Computed values

pseudomorphic Si0.25Ge0.75(001)-2×1 on the Si lattice (−3.0% strain), with co-adsorbed H on sites surrounding the reaction site, reaction B2H6(g) → BH3* + BH3(g) (dissociative adsorption) at the two atoms of one dimer (bare Si and bare Si), 2.36 nm² cell by r2SCAN+rVV10 (remark: one random arrangement of the alloy) => d(B-Si) of the new bond, product 2.26 Å